Computed values

Calculations on the reaction CH3C(O)O* + O* → CH2C(O)O* + OH* on Ru(10-15) with RPBE//rev-vdW-DF2 (remark: not checked against measurements) yield a reaction energy relative to isolated adsorbed species, without coadsorbate interactions of 0.95 eV.
With rev-vdW-DF2//r2SCAN+rVV10, we obtain for the reaction [C4H9O3P]H* + HfCl4 → [C4H9O3P]HfCl3* + HCl at a full inhibitor layer of butylphosphonic acid (bound by BuPO3H2 → PC4H10O3* + ½ H2; 5.9 per nm²), less one molecule per cell, on Mo(110) (clean surface) (1.54 nm² surface unit cell) (remark: not checked against measurements; the reference layer relaxed to a lower form) an overall reaction energy, separated reactants to separated products of 1.87 eV.
With rev-vdW-DF2//r2SCAN+rVV10, we obtain for the reaction [C5H4N]* + Hf(NMe2)4 → NMe2* + [C5H4N]Hf(NMe2)3* (Hf(NMe2)4 = tetrakis(dimethylamido)hafnium) at a full inhibitor layer of pyridine (bound by pyridine → C5H4N* + ½ H2; 4.7 per nm²), less one molecule per cell, on W(110) (clean surface) (1.48 nm² surface unit cell) (remark: not checked against measurements) a reaction energy with the products still adsorbed, referenced to the separated reactants of -0.12 eV.
With HSE06-D3(BJ)//r2SCAN+rVV10, we obtain for the reaction O-H* + InMe3 → O-InMe2* + CH4 (InMe3 = trimethylindium) on a-SiO₂ (4.1 OH/nm²) (1.45 nm² surface unit cell) (remark: not checked against measurements; one patch of a glass that a learned potential made; the slab has a lower form) a reaction energy with the products still adsorbed, referenced to the separated reactants of -2.01 eV, an overall reaction energy, separated reactants to separated products of -1.85 eV and a byproduct desorption energy, E_des of 0.16 eV.
With rev-vdW-DF2//r2SCAN+rVV10, we obtain for the etch step (*Si)(*SiH)SiH2 + H(g) → (*Si)SiH3 + *SiH• (H• breaking the Si-Si chain bond; once the site has reacted with 1 H2) on H-Si(110) surface with each top Si atom singly terminated (1.25 nm² supercell) (remark: not checked against measurements) a reaction energy from separated reactants to product at the most favorable site found of -1.02 eV.
With RPBE//rev-vdW-DF2, we obtain for the splitting of the adsorbed acetylacetonate complex CuO(acac) into surface-bound Cu(acac) and O species on Cu(111) (acac: acetylacetonate) (remark: this method puts whole depositions too far uphill) a reaction energy relative to isolated adsorbed species, without coadsorbate interactions of -0.30 eV.
Calculations on the reaction O-H* + O-MoO2Cl* → (O)2MoO2* + HCl (later ligand exchange; following O-H* + MoO2Cl2 → O-MoO2Cl* + HCl; the grafted Mo is bonded to one O and one OH of the surface) on amorphous InGaZnO4 with 6.9 OH per nm² (1.16 nm² cell) with HSE06-D3(BJ)//r2SCAN+rVV10 (remark: not checked against measurements; one patch of a glass that a learned potential made) yield a reaction energy ΔEr to the isolated products of 0.95 eV, an E_rxn, adsorbed final state, no desorption of 0.46 eV and an E_des (product) of 0.49 eV.
Calculations on Rh(CH₂CHCH₂)(CO)₂(ads) → Rh(CH₂CHCH₂)(CO)(ads) + CO(ads) on Rh(111) with r2SCAN+rVV10//rev-vdW-DF2 (remark: this method puts whole depositions too far uphill; the slab's lower magnetic state isn't used) yield a reaction energy relative to isolated adsorbed species, without coadsorbate interactions of -0.10 eV.
Calculations on the reaction [C4H9O3P]H* + MoCl5 → [C4H9O3P]MoCl4* + HCl at a full inhibitor layer of butylphosphonic acid (bound by BuPO3H2 + OH* → PC4H10O3* + H2O; 4.7 per nm²), less one molecule per cell, on a-Ta₂O₅ (4.7 OH/nm²) (1.27 nm² surface unit cell) with HSE06-D3(BJ)//r2SCAN+rVV10 (remark: not checked against measurements; a chelated product may be lower; one patch of a glass that a learned potential made; the reference layer relaxed to a lower form; the separated products may be too high; the slab has a lower form) yield an overall reaction energy, separated reactants to separated products of -0.36 eV.
With HSE06-D3(BJ)//r2SCAN+rVV10, we obtain for the reaction SiH2I2 → SiH2I* + I* on amorphous Si₃N₄ with surface densities of 4.3 NH₂ and 4.3 NH per nm² (1.16 nm² surface unit cell) (remark: not checked against measurements; its edge-sharing tetrahedra may be unusually reactive; one patch of a glass that a learned potential made; the slab has a lower form) a reaction energy with the products still adsorbed, referenced to the separated reactants of -1.43 eV.
Calculations on Al(N(CH₃)₂)2(Me-amd)* → Al(N(CH₃)₂)2* + Me-amd* on the Al/Ni-terminated NiAl(110) surface (Me-amd: N,N'-dimethylacetamidinate) with optB88-vdW//rev-vdW-DF2 (remark: this method puts whole depositions too far uphill) yield a reaction energy relative to isolated adsorbed species, without coadsorbate interactions of 0.13 eV.
Calculations on the reaction Al(CH3CH(CH2)CH3)(CH3)* → Al(CH3)* + CH3CH(CH2)CH3* on Al-terminated Al3Ti(110) with rev-vdW-DF2 (remark: this method puts whole depositions too far uphill) yield a reaction energy relative to isolated adsorbed species, without coadsorbate interactions of 0.01 eV.
With r2SCAN+rVV10//rev-vdW-DF2, we obtain for the elementary step CCHCHC(C)O* + * → CCHCHCO* + C* on Ir(211) (remark: not checked against measurements) a reaction energy relative to isolated adsorbed species, without coadsorbate interactions of -0.11 eV.
With RPBE//rev-vdW-DF2, we obtain for the reaction Al(N(CH3)2)I2* → AlI2* + N(CH3)2* on Al/Sc-terminated Al3Sc(111) (remark: this method puts whole depositions too far uphill) a reaction energy relative to isolated adsorbed species, without coadsorbate interactions of 0.40 eV.
With rev-vdW-DF2//r2SCAN+rVV10, we obtain for the etch step *CoI + *I → CoI2(g) (the Co is an adatom, and takes I from the terrace) on Co(0001) + 1.2 I nm⁻² (terrace) (surface unit cell of 0.84 nm²) (remark: not checked against measurements; the open-shell product is less sure) an E_rxn to the isolated products of 4.03 eV, a reaction energy of the product desorption step of 3.99 eV and an energy cost of releasing the gaseous product from its lowest adsorbed form found of 4.15 eV.